DFT results

clean Ru(0001) vs. SiOCH modelled as methylated a-SiO2 with 2.8 Si-CH3/nm² and 1.4 OH/nm², initial uptake of tricarbonyl(2,3-dimethylbutadiene)ruthenium with no inhibitor, p_precursor = 10 Pa by transition-state theory on rev-vdW-DF2//r2SCAN+rVV10 (no better than guessing on published processes) (remark: this method missed its lab check on sticking probabilities; first steps on ideal surfaces, not a film's selectivity; one patch of a glass that a learned potential made; the limits are for a further step that takes 1 s or no time; the slab may have a lower form; this approach missed its lab check on selectivity; uptake on Ru(0001) may be too high; uptake on SiOCH may be too low) → lower limit of log10 of the uptake rate on Ru(0001) over that on SiOCH (250 °C) 12.6, lower limit of log10 of the uptake rate on Ru(0001) over that on SiOCH (350 °C) 11.6, upper limit of log10 of the uptake rate on Ru(0001) over that on SiOCH (250 °C) 15.0, upper limit of log10 of the uptake rate on Ru(0001) over that on SiOCH (350 °C) 14.0